Relaxed structures from a DFT study of these cases:
- a Si vacancy with added H near the interface of SiO2 on the polar faces of 4H-SiC
- a Si vacancy near the interface of SiO2 on the polar faces of 4H-SiC

They can include metastable forms and reference structures, such as a clean host or a free molecule. Learned potentials proposed many of the starting structures, and made any amorphous part.

A periodic cell (C91H9O63Si119, charge +1), relaxed in r2SCAN:
282
Lattice="11.0972 0 0 -0.4268 11.089 0 -0.8096 0.6209 25.9901" pbc="T T T"
C 4.048 4.626 0.51
C 4.918 1.624 0.637
C 3.157 7.616 0.638
C 7.942 1.031 0.736
C 0.954 5.29 0.728
C 6.142 6.854 0.705
C 8.262 9.016 0.706
C 10.834 0.101 0.759
C 1.869 2.372 0.754
C 9.995 3.039 0.78
C 7.014 3.88 0.78
C 9.164 6.055 0.816
C 0.166 8.278 0.805
C 5.288 9.804 0.779
C 2.301 10.548 0.753
Si 3.609 2.887 1.227
Si 2.736 5.843 1.17
Si 6.577 2.165 1.346
Si 5.722 5.121 1.297
Si 4.862 8.075 1.336
Si 1.878 8.808 1.342
Si 7.016 10.31 1.266
Si 1.442 0.65 1.373
Si 0.587 3.567 1.379
Si 8.719 4.305 1.389
Si -0.244 6.574 1.434
Si 7.837 7.311 1.354
Si 9.967 9.489 1.376
Si 4.017 11.032 1.353
Si 9.615 1.353 1.49
C 2.727 5.83 3.128
C 6.571 2.139 3.236
C 3.597 2.885 3.16
C 5.706 5.1 3.199
C 7.853 7.307 3.238
C 4.856 8.06 3.22
C 1.882 8.793 3.233
C 7.011 10.299 3.191
C 4.013 11.023 3.237
C 1.446 0.656 3.256
C 9.579 1.376 3.328
C 0.596 3.596 3.261
C 8.713 4.344 3.264
C -0.245 6.559 3.29
C 9.978 9.509 3.26
Si 3.162 1.166 3.85
Si 5.285 3.374 3.839
Si 2.316 4.112 3.817
Si 4.424 6.328 3.823
Si 1.473 7.059 3.85
Si 6.569 8.558 3.836
Si 6.147 0.416 3.856
Si 0.187 1.883 3.915
Si 8.274 2.62 3.886
Si 10.422 4.83 3.89
Si 7.415 5.581 3.854
Si 9.558 7.792 3.887
Si 3.583 9.295 3.861
Si 0.596 10.015 3.876
Si 8.703 10.739 3.894
C 5.283 3.367 5.745
C 2.313 4.11 5.736
C 4.424 6.329 5.732
C 6.562 8.551 5.739
C 6.141 0.404 5.753
C 3.158 1.159 5.758
C 0.174 1.884 5.794
C 8.268 2.619 5.772
C 10.415 4.835 5.774
C 7.413 5.582 5.75
C 1.464 7.059 5.752
C 9.556 7.793 5.774
C 3.579 9.29 5.761
C 0.595 10.017 5.774
C 8.697 10.743 5.779
Si 1.456 0.656 6.397
Si 9.551 1.385 6.382
Si 6.555 2.125 6.373
Si 3.583 2.878 6.383
Si 0.61 3.614 6.382
Si 8.699 4.349 6.373
Si 5.699 5.096 6.361
Si 2.732 5.828 6.381
Si -0.247 6.564 6.373
Si 7.835 7.313 6.363
Si 4.855 8.052 6.37
Si 1.878 8.785 6.385
Si 9.983 9.519 6.393
Si 6.986 10.264 6.389
Si 4.008 11.011 6.386
C 7.827 7.319 8.247
C 1.451 0.657 8.294
C 9.547 1.386 8.261
C 6.547 2.115 8.261
C 3.578 2.87 8.291
C 0.608 3.613 8.271
C 8.697 4.348 8.258
C 5.691 5.096 8.251
C 2.723 5.824 8.286
C -0.25 6.567 8.258
C 4.851 8.048 8.274
C 1.872 8.784 8.282
C 9.981 9.524 8.283
C 6.981 10.267 8.284
C 4.002 11.004 8.291
Si 6.96 3.845 8.84
Si 9.123 6.102 8.839
Si 7.842 0.906 8.904
Si 4.847 1.636 8.936
Si 1.875 2.386 8.928
Si 10 3.103 8.862
Si 3.997 4.591 8.921
Si 1.017 5.331 8.915
Si 6.127 6.814 8.892
Si 3.147 7.549 8.914
Si 0.164 8.286 8.899
Si 8.264 9.037 8.892
Si 5.278 9.768 8.921
Si 2.299 10.506 8.916
Si -0.693 11.259 8.894
C 10.001 3.1 10.739
C 6.948 3.832 10.695
C 9.111 6.116 10.703
C 7.846 0.91 10.812
C 3.994 4.584 10.839
C 1.008 5.327 10.833
C 6.114 6.806 10.803
C 3.137 7.546 10.823
C 0.153 8.279 10.803
C 8.264 9.042 10.791
C 5.278 9.76 10.832
C 2.29 10.504 10.819
C -0.697 11.27 10.789
C 4.84 1.629 10.873
C 1.864 2.391 10.853
Si 8.674 4.358 11.145
Si 1.436 0.656 11.41
Si 9.553 1.413 11.437
Si 6.57 2.142 11.436
Si 5.731 5.059 11.402
Si -0.302 6.542 11.411
Si 7.812 7.317 11.385
Si 1.854 8.778 11.425
Si 9.98 9.543 11.362
Si 6.989 10.261 11.439
Si 3.56 2.872 11.511
Si 0.56 3.613 11.472
Si 2.721 5.82 11.463
Si 4.842 8.036 11.458
Si 3.995 10.973 11.479
C 8.665 4.351 12.883
C 10.026 9.614 13.235
C 1.448 0.662 13.306
C 5.741 4.992 13.276
C -0.323 6.512 13.328
C 8.006 7.511 13.27
C 1.823 8.775 13.342
C 7.042 10.407 13.294
C 9.579 1.429 13.416
C 6.585 2.143 13.356
C 0.522 3.62 13.443
C 2.742 5.819 13.373
C 4.774 7.991 13.353
C 3.989 10.938 13.407
C 3.523 2.862 13.509
H 5.749 8.334 13.716
Si 9.689 7.917 13.844
Si 0.586 10.045 13.821
Si 8.335 2.785 13.877
Si 10.128 4.763 13.905
Si 4.515 6.253 13.933
Si 1.395 7.024 13.932
Si 8.707 10.765 13.924
Si 6.126 0.41 13.965
Si 3.136 1.083 13.982
Si 0.197 1.877 14.004
Si 5.283 3.341 13.964
Si 7.49 5.155 14.018
Si 3.518 9.182 14.04
Si 2.21 4.173 14.079
O 7.492 6.794 14.329
C 8.669 4.173 15.22
H 1.269 7.093 15.386
O 9.807 8.043 15.476
O 6 0.585 15.565
O 2.888 0.785 15.605
O 5.491 3.578 15.592
O 4.768 6.122 15.561
O 8.816 10.54 15.575
O 0.434 1.671 15.682
O 1.999 4.476 15.704
O 3.307 8.938 15.666
O 0.309 10.163 15.711
Si 9.836 9.468 16.216
Si 1.465 0.561 16.322
H 8.652 4.141 16.302
Si 5.187 4.873 16.52
Si 6.221 0.923 17.113
H 10.418 1.942 17.123
Si 2.441 5.125 17.138
Si 3.164 8.25 17.144
O 2.549 6.743 17.151
O 7.457 1.943 17.314
O 3.909 4.523 17.441
O 6.321 5.256 17.596
O 4.895 1.622 17.744
O 4.653 8.288 17.776
O 9.598 9.15 17.751
O 6.117 10.571 17.759
O 10.009 1.567 17.914
O 1.215 11.488 17.898
O 2.105 9.094 18.049
Si 8.628 2.246 18.394
O 1.545 4.577 18.365
O 8.827 3.863 18.502
O 7.161 8.312 18.537
Si 5.796 9.181 18.499
O 9.196 6.596 18.604
Si 8.756 8.155 18.771
Si 1.605 10.309 19.004
Si 4.644 2.3 19.205
Si 5.982 5.118 19.216
O 3.074 2.639 19.405
Si 8.844 5.214 19.413
O 5.569 3.58 19.499
H 4.946 6.054 19.648
Si 1.936 3.739 19.718
O 8.194 1.525 19.774
O 0.258 10.076 19.84
O 7.355 5.425 20.015
O 5.233 9.586 19.955
O 2.781 10.607 20.077
O 5.149 1.181 20.249
O 0.575 3.026 20.235
O 9.14 8.701 20.231
O 9.9 4.967 20.603
Si 4.319 10.751 20.613
O 2.457 4.736 20.907
Si -0.939 9.775 20.892
Si 8.704 1.252 21.288
Si -0.482 3.681 21.296
O 9.315 11.088 21.312
O 9.523 2.586 21.717
O 1.05 6.772 21.781
O 7.405 0.999 22.236
Si 1.662 5.325 22.202
O -0.284 9.068 22.185
O 4.661 10.654 22.184
O 0.426 4.286 22.512
Si 0.164 7.66 22.81
Si 5.68 11.557 23.082
O 9.942 6.789 23.21
O 2.538 5.572 23.534
O 5.203 1.576 23.802
O 8.813 4.451 24.097
O 1.104 7.913 24.106
O 4.069 3.7 24.212
O 9.731 2.014 24.306
O 5.087 5.98 24.325
O 3.917 8.164 24.276
O 6.652 8.26 24.278
O 2.378 10.104 24.329
O 8.716 10.347 24.336
O 6.189 10.692 24.331
O -0.009 11.243 24.327
O 2.614 1.57 24.359
Si 9.565 5.867 24.478
Si 3.677 5.18 24.62
Si 4.063 2.201 24.738
Si 5.309 7.509 24.827
Si 2.428 8.553 24.783
Si 7.315 9.665 24.845
Si 1.49 11.309 24.899
Si 9.621 11.614 24.885
Si 8.776 3.111 25.042
O 7.416 2.142 25.327
O -0.118 5.653 25.29
O 8.52 6.754 25.356
H 0.976 3.004 25.649
H 6.237 4.49 25.676
H -0.665 8.853 25.7
H 4.446 10.432 25.676

A periodic cell (C91H9O63Si119, charge +3), relaxed in r2SCAN:
282
Lattice="11.0972 0 0 -0.4268 11.089 0 -0.8096 0.6209 25.9901" pbc="T T T"
C 4.061 4.639 0.509
C 4.93 1.637 0.647
C 3.158 7.63 0.61
C 7.952 1.046 0.742
C 0.965 5.307 0.725
C 6.151 6.872 0.7
C 8.273 9.034 0.709
C 10.846 0.12 0.763
C 1.881 2.39 0.76
C 10.005 3.057 0.784
C 7.027 3.898 0.783
C 9.176 6.073 0.816
C 0.176 8.297 0.801
C 5.296 9.822 0.783
C 2.312 10.569 0.753
Si 3.623 2.904 1.229
Si 2.748 5.859 1.159
Si 6.589 2.183 1.349
Si 5.734 5.139 1.294
Si 4.866 8.092 1.321
Si 1.889 8.826 1.331
Si 7.026 10.328 1.266
Si 1.454 0.67 1.374
Si 0.599 3.586 1.377
Si 8.731 4.325 1.389
Si -0.231 6.594 1.43
Si 7.847 7.328 1.351
Si 9.979 9.508 1.376
Si 4.027 11.05 1.358
Si 9.627 1.372 1.493
C 2.744 5.856 3.125
C 6.587 2.164 3.243
C 3.614 2.911 3.167
C 5.723 5.125 3.202
C 7.869 7.331 3.24
C 4.869 8.084 3.216
C 1.899 8.818 3.231
C 7.027 10.323 3.196
C 4.027 11.049 3.245
C 1.462 0.681 3.263
C 9.595 1.4 3.335
C 0.612 3.622 3.265
C 8.73 4.369 3.269
C -0.228 6.585 3.291
C 9.995 9.534 3.264
Si 3.177 1.194 3.849
Si 5.303 3.401 3.839
Si 2.334 4.14 3.813
Si 4.441 6.354 3.816
Si 1.491 7.086 3.843
Si 6.584 8.584 3.828
Si 6.164 0.442 3.855
Si 0.204 1.91 3.915
Si 8.292 2.645 3.886
Si 10.439 4.857 3.887
Si 7.432 5.607 3.851
Si 9.576 7.817 3.883
Si 3.599 9.32 3.856
Si 0.614 10.04 3.874
Si 8.72 10.764 3.892
C 2.336 4.147 5.742
C 4.447 6.361 5.736
C 6.584 8.582 5.743
C 6.163 0.435 5.762
C 3.175 1.195 5.765
C 0.192 1.918 5.803
C 8.29 2.649 5.779
C 5.307 3.4 5.755
C 10.436 4.869 5.779
C 7.436 5.612 5.757
C 1.488 7.093 5.753
C 9.579 7.825 5.78
C 3.6 9.322 5.765
C 0.615 10.049 5.784
C 8.719 10.773 5.786
Si 1.473 0.691 6.396
Si 9.571 1.414 6.381
Si 6.58 2.157 6.372
Si 3.604 2.916 6.38
Si 0.634 3.651 6.378
Si 8.722 4.378 6.367
Si 5.723 5.131 6.356
Si 2.755 5.865 6.378
Si -0.219 6.597 6.365
Si 7.86 7.345 6.354
Si 4.877 8.085 6.36
Si 1.901 8.817 6.383
Si 10.004 9.55 6.393
Si 7.01 10.296 6.384
Si 4.026 11.049 6.377
C 1.467 0.7 8.304
C 9.567 1.414 8.274
C 6.576 2.152 8.277
C 3.605 2.918 8.299
C 0.638 3.659 8.277
C 8.726 4.377 8.267
C 5.721 5.14 8.263
C 2.753 5.873 8.301
C -0.213 6.607 8.261
C 7.861 7.352 8.255
C 4.881 8.09 8.277
C 1.901 8.824 8.296
C 10.003 9.559 8.302
C 7.008 10.302 8.3
C 4.02 11.053 8.289
Si 6.986 3.884 8.839
Si 9.168 6.129 8.815
Si 7.865 0.94 8.914
Si 4.871 1.684 8.928
Si 1.902 2.432 8.924
Si 10.037 3.127 8.851
Si 4.026 4.642 8.92
Si 1.05 5.377 8.921
Si 6.159 6.86 8.878
Si 3.185 7.597 8.919
Si 0.194 8.326 8.901
Si 8.289 9.068 8.892
Si 5.293 9.819 8.894
Si 2.317 10.555 8.908
Si -0.673 11.294 8.905
C 10.05 3.113 10.731
C 6.979 3.882 10.711
C 9.173 6.13 10.685
C 1.899 2.448 10.85
C 6.171 6.875 10.824
C 0.186 8.327 10.816
C 8.28 9.059 10.842
C 5.279 9.838 10.805
C 2.303 10.566 10.814
C -0.685 11.301 10.82
C 7.86 0.936 10.867
C 4.865 1.695 10.876
C 4.034 4.659 10.852
C 1.052 5.385 10.869
C 3.2 7.617 10.858
Si 8.733 4.363 11.101
Si 7.901 7.301 11.299
Si 1.452 0.718 11.413
Si 6.584 2.196 11.447
Si 5.764 5.133 11.391
Si -0.257 6.602 11.419
Si 4.909 8.141 11.447
Si 1.89 8.845 11.424
Si 10.008 9.572 11.391
Si 6.966 10.288 11.418
Si 9.572 1.446 11.452
Si 3.591 2.95 11.499
Si 0.601 3.655 11.471
Si 2.772 5.899 11.489
Si 3.989 11.052 11.456
C 8.757 4.337 12.837
O 8.072 7.095 13.117
C 1.434 0.725 13.29
C 5.843 5.18 13.294
C 1.862 8.851 13.313
C 9.957 9.579 13.28
C 6.597 2.221 13.407
C 2.82 5.96 13.421
C -0.315 6.586 13.375
C 5.054 8.249 13.437
C 6.879 10.199 13.36
C 3.964 11.054 13.392
C 9.537 1.459 13.495
C 3.575 2.992 13.475
C 0.562 3.669 13.453
Si 7.651 5.395 13.779
Si 8.331 2.898 13.901
Si 10.203 4.823 13.884
Si 9.52 7.851 13.881
Si 0.593 10.094 13.904
Si 8.655 10.779 13.944
Si 6.07 0.503 13.969
Si 3.126 1.224 13.958
Si 0.2 1.915 14.027
Si 5.33 3.48 13.991
Si 4.624 6.43 13.997
Si 1.419 7.139 13.951
C 6.275 8.963 13.956
Si 2.262 4.265 14.083
Si 3.516 9.324 14.061
O 6.77 8.519 15.101
C 8.708 4.503 15.176
H 1.227 7.249 15.395
O 6.02 0.373 15.574
O 2.95 1.079 15.592
O 5.503 3.684 15.617
O 4.858 6.25 15.611
O 0.631 10.256 15.557
O 8.621 10.399 15.582
O 0.4 1.69 15.723
O 2.001 4.506 15.7
Si 8.376 8.766 15.736
O 3.346 8.967 15.662
Si 1.558 0.574 16.249
H 8.654 4.581 16.259
Si 5.206 4.972 16.564
H 10.457 1.722 16.892
H 9.497 0.48 17.04
Si 2.4 5.152 17.147
O 2.411 6.771 17.103
Si 3.075 8.253 17.13
Si 6.147 0.609 17.151
O 8.616 8.39 17.242
O 7.325 1.719 17.323
O 3.901 4.641 17.445
O 9.795 1.281 17.536
O 6.33 5.286 17.674
O 1.664 0.467 17.841
O 4.798 1.22 17.785
O 4.532 8.146 17.805
O 6.166 10.268 17.782
O 2.084 9.15 18.032
Si 8.473 2.067 18.375
O 1.516 4.557 18.358
O 8.887 3.603 18.478
Si 5.617 8.984 18.645
O 8.986 6.279 18.661
Si 8.397 7.781 18.744
O 6.809 7.949 18.993
Si 1.524 10.362 18.953
Si 4.565 2.109 19.142
O 3.034 2.572 19.249
O 5.587 3.334 19.215
Si 5.943 4.908 19.254
Si 8.787 4.91 19.497
O 0.092 10.133 19.629
O 8.235 1.272 19.722
Si 1.917 3.652 19.671
H 4.902 5.754 19.822
O 9.164 8.598 19.869
O 4.952 9.553 19.974
O 7.306 4.995 20.121
O 0.572 2.883 20.16
O 2.578 10.639 20.155
O 5.014 1.137 20.337
O 9.873 4.725 20.646
Si -0.996 9.612 20.708
Si 4.118 10.723 20.703
O 2.468 4.566 20.903
Si 8.674 1.032 21.29
Si -0.449 3.456 21.31
O 9.177 10.804 21.287
O 9.571 2.322 21.674
O 1.035 6.573 21.744
O -0.259 8.872 21.92
O 7.332 0.885 22.175
Si 1.671 5.155 22.206
O 4.548 10.596 22.246
O 0.465 4.07 22.505
Si 0.195 7.553 22.724
Si 5.621 11.497 23.091
O 9.954 6.751 23.186
O 2.529 5.467 23.531
O 5.198 1.554 23.799
O 1.15 7.921 23.979
O 8.818 4.454 24.095
O 4.157 3.703 24.235
O 9.733 2.029 24.306
O 5.08 6.002 24.31
O 3.932 8.193 24.26
O 6.673 8.259 24.276
O 2.371 10.125 24.322
O 8.716 10.371 24.333
O 6.179 10.673 24.339
O -0.006 11.258 24.32
O 2.619 1.599 24.365
Si 9.571 5.869 24.48
Si 3.697 5.169 24.623
Si 4.08 2.205 24.75
Si 2.431 8.566 24.742
Si 5.316 7.525 24.819
Si 7.327 9.668 24.849
Si 1.494 11.333 24.898
Si 9.628 11.632 24.889
Si 8.778 3.122 25.049
O 7.42 2.152 25.332
O -0.103 5.678 25.284
O 8.533 6.766 25.354
H 0.99 3.023 25.654
H 6.25 4.507 25.678
H -0.656 8.872 25.695
H 4.45 10.456 25.68

A periodic cell (C91H9O63Si119, charge +3), relaxed in r2SCAN:
282
Lattice="11.0972 0 0 -0.4268 11.089 0 -0.8096 0.6209 25.9901" pbc="T T T"
C 4.059 4.632 0.506
C 4.926 1.631 0.64
C 3.153 7.626 0.603
C 7.948 1.042 0.736
C 0.962 5.303 0.722
C 6.147 6.868 0.697
C 8.269 9.028 0.708
C 10.841 0.115 0.76
C 1.877 2.386 0.757
C 10 3.053 0.78
C 7.024 3.894 0.781
C 9.173 6.069 0.812
C 0.172 8.292 0.799
C 5.291 9.818 0.783
C 2.306 10.564 0.751
Si 3.619 2.899 1.224
Si 2.745 5.855 1.152
Si 6.585 2.178 1.342
Si 5.731 5.135 1.29
Si 7.843 7.324 1.346
Si 4.862 8.087 1.316
Si 1.885 8.822 1.327
Si 7.021 10.324 1.261
Si 1.449 0.665 1.37
Si 0.594 3.581 1.372
Si 8.728 4.32 1.385
Si -0.234 6.589 1.426
Si 9.974 9.503 1.372
Si 4.022 11.045 1.353
Si 9.623 1.367 1.487
C 2.742 5.852 3.122
C 6.584 2.161 3.238
C 3.612 2.907 3.163
C 5.721 5.121 3.2
C 7.866 7.326 3.238
C 4.866 8.079 3.213
C 1.896 8.814 3.228
C 7.024 10.32 3.192
C 4.024 11.045 3.242
C 1.458 0.678 3.26
C 9.592 1.397 3.33
C 0.609 3.619 3.261
C 8.727 4.365 3.266
C -0.23 6.58 3.289
C 9.992 9.53 3.262
Si 3.174 1.19 3.845
Si 5.301 3.397 3.834
Si 2.332 4.137 3.808
Si 7.43 5.603 3.847
Si 4.439 6.35 3.812
Si 1.489 7.082 3.838
Si 6.581 8.58 3.823
Si 6.162 0.439 3.85
Si 0.2 1.907 3.911
Si 8.289 2.642 3.881
Si 10.437 4.854 3.883
Si 9.574 7.813 3.879
Si 3.597 9.316 3.851
Si 0.611 10.036 3.869
Si 8.717 10.76 3.888
C 2.334 4.144 5.738
C 4.446 6.358 5.734
C 6.582 8.579 5.74
C 6.162 0.433 5.759
C 3.174 1.193 5.762
C 0.191 1.916 5.8
C 8.288 2.647 5.775
C 5.305 3.397 5.752
C 10.435 4.865 5.776
C 7.435 5.609 5.755
C 1.487 7.09 5.75
C 9.578 7.822 5.777
C 3.599 9.32 5.762
C 0.614 10.046 5.78
C 8.717 10.77 5.783
Si 7.858 7.342 6.35
Si 1.472 0.688 6.391
Si 9.57 1.412 6.377
Si 6.579 2.155 6.369
Si 3.603 2.913 6.376
Si 0.632 3.648 6.374
Si 8.721 4.375 6.364
Si 5.721 5.128 6.352
Si 2.754 5.862 6.373
Si -0.22 6.594 6.361
Si 4.876 8.082 6.355
Si 1.9 8.815 6.378
Si 10.003 9.548 6.388
Si 7.009 10.294 6.379
Si 4.025 11.047 6.371
C 1.467 0.699 8.3
C 9.566 1.413 8.27
C 6.576 2.152 8.276
C 3.605 2.917 8.297
C 0.638 3.657 8.276
C 8.726 4.375 8.266
C 5.721 5.138 8.263
C 2.754 5.87 8.3
C -0.213 6.604 8.259
C 7.861 7.35 8.253
C 4.881 8.088 8.275
C 1.901 8.822 8.291
C 10.002 9.557 8.297
C 7.008 10.301 8.296
C 4.021 11.052 8.285
Si 10.037 3.125 8.848
Si 6.986 3.884 8.838
Si 9.169 6.127 8.812
Si 7.865 0.938 8.911
Si 4.872 1.683 8.925
Si 1.902 2.429 8.92
Si 4.026 4.639 8.917
Si 1.051 5.375 8.918
Si 6.16 6.858 8.873
Si 3.184 7.595 8.912
Si 0.193 8.323 8.895
Si 8.289 9.067 8.888
Si 5.292 9.818 8.888
Si 2.318 10.553 8.902
Si -0.673 11.292 8.9
C 10.051 3.112 10.729
C 6.979 3.884 10.715
C 9.175 6.129 10.684
C 1.9 2.446 10.847
C 6.172 6.874 10.826
C 0.186 8.325 10.807
C 8.279 9.059 10.838
C 5.279 9.839 10.802
C 2.306 10.565 10.807
C -0.684 11.301 10.813
C 7.861 0.935 10.863
C 4.866 1.695 10.875
C 4.036 4.657 10.857
C 1.057 5.384 10.872
C 3.199 7.614 10.855
Si 8.737 4.362 11.101
Si 7.905 7.302 11.298
Si 1.453 0.715 11.408
Si 6.587 2.194 11.445
Si 5.765 5.134 11.389
Si -0.255 6.603 11.417
Si 4.908 8.142 11.43
Si 1.887 8.845 11.414
Si 10.01 9.572 11.385
Si 6.966 10.289 11.415
Si 9.574 1.444 11.455
Si 3.589 2.944 11.498
Si 0.602 3.652 11.47
Si 2.776 5.898 11.485
Si 3.99 11.053 11.454
C 8.76 4.335 12.837
O 8.074 7.091 13.117
C 1.438 0.722 13.276
C 5.845 5.187 13.317
C 1.857 8.851 13.3
C 9.959 9.577 13.266
C 6.602 2.225 13.404
C 0.567 3.668 13.447
C 2.834 5.964 13.448
C -0.31 6.585 13.371
C 5.048 8.26 13.438
C 6.879 10.199 13.353
C 3.969 11.059 13.391
C 9.541 1.458 13.48
C 3.576 2.989 13.483
Si 7.671 5.399 13.786
Si 8.344 2.894 13.907
Si 10.21 4.819 13.884
Si 4.631 6.453 13.94
Si 9.526 7.855 13.882
Si 0.587 10.097 13.901
Si 8.66 10.779 13.946
Si 6.076 0.507 13.98
Si 3.119 1.215 13.968
Si 0.204 1.905 14.033
Si 5.331 3.472 13.975
Si 1.413 7.15 13.952
C 6.281 8.972 13.953
Si 3.501 9.339 14.04
Si 2.257 4.253 14.088
O 6.765 8.513 15.095
C 8.718 4.501 15.181
H 1.212 7.262 15.395
O 8.612 10.382 15.55
O 6.041 0.404 15.58
O 2.946 1.052 15.594
O 5.521 3.702 15.607
O 3.315 8.954 15.638
O 0.636 10.242 15.55
O 0.422 1.69 15.686
O 1.995 4.509 15.704
O 5.017 6.305 15.688
Si 8.394 8.78 15.738
Si 1.527 0.577 16.25
H 8.676 4.566 16.267
H 5.029 7.115 16.293
Si 5.263 4.868 16.662
O 2.446 6.769 17.081
Si 3.046 8.277 17.117
Si 6.252 0.681 17.155
H 10.445 1.752 17.201
Si 2.383 5.145 17.153
O 8.589 8.352 17.231
O 7.48 1.711 17.291
O 3.895 4.639 17.429
O 4.605 8.104 17.614
O 1.705 0.447 17.834
O 4.913 1.365 17.758
O 6.331 5.278 17.763
O 6.14 10.298 17.785
O 10.013 1.398 17.988
O 2.154 9.15 18.101
Si 8.609 2.045 18.417
O 1.531 4.57 18.382
O 8.734 3.663 18.539
Si 5.603 8.994 18.588
O 8.967 6.302 18.707
Si 8.376 7.798 18.754
O 6.775 7.958 18.972
Si 1.512 10.38 18.977
Si 4.596 2.136 19.164
O 3.05 2.576 19.251
O 5.546 3.406 19.363
Si 5.944 4.96 19.383
Si 8.755 4.932 19.55
O 0.084 10.087 19.614
Si 1.931 3.65 19.696
O 8.107 1.346 19.778
H 4.885 5.844 19.853
O 9.1 8.644 19.878
O 4.783 9.475 19.862
O 0.595 2.897 20.2
O 7.295 5.111 20.238
O 2.528 10.678 20.206
O 5.028 1.09 20.298
O 9.879 4.745 20.667
Si 10.071 9.641 20.7
Si 4.093 10.696 20.677
O 2.486 4.582 20.915
Si 8.649 1.07 21.284
Si -0.449 3.471 21.324
O 9.176 10.851 21.273
O 9.571 2.343 21.69
O 1.041 6.593 21.744
O -0.298 8.88 21.913
O 7.343 0.896 22.228
Si 1.672 5.172 22.211
O 4.604 10.541 22.193
O 0.467 4.093 22.521
Si 0.181 7.569 22.712
Si 5.62 11.476 23.083
O 9.951 6.751 23.183
O 2.533 5.481 23.536
O 5.148 1.509 23.773
O 1.136 7.944 23.97
O 8.815 4.453 24.093
O 4.16 3.694 24.227
O 9.735 2.026 24.311
O 5.083 5.995 24.31
O 3.927 8.185 24.255
O 6.671 8.25 24.274
O 2.383 10.133 24.322
O 8.702 10.37 24.331
O 6.154 10.658 24.349
O -0.014 11.237 24.321
O 2.591 1.609 24.37
Si 9.571 5.867 24.474
Si 3.7 5.162 24.62
Si 4.064 2.195 24.738
Si 2.426 8.568 24.733
Si 5.312 7.52 24.814
Si 7.316 9.663 24.846
Si 1.485 11.33 24.895
Si 9.621 11.625 24.883
Si 8.773 3.119 25.042
O 7.41 2.15 25.325
O -0.103 5.676 25.28
O 8.535 6.764 25.352
H 0.986 3.018 25.652
H 6.247 4.505 25.676
H -0.661 8.867 25.693
H 4.445 10.453 25.68
